## Br⁻ production by DEA to gas-phase SiBr4 with SiBr3 as the neutral fragment
ωB97M-V//ωB97X-D3(BJ) results
remark: not checked against measurements
minimum energy thermochemically required for the reaction at 0 K: 0.52 eV

## gas-phase dissociative ionization e⁻ + c-C4H6F2 → C4H6F⁺ (SMILES F[C]1CCC1) + F + 2 e⁻, parent molecule: 1,1-difluorocyclobutane
B2GP-PLYP-D3(BJ)//ωB97X-D3(BJ) results
remark: this method's mean absolute error is over its lab check's limit
minimum energy thermochemically required for the reaction at 0 K: 12.19 eV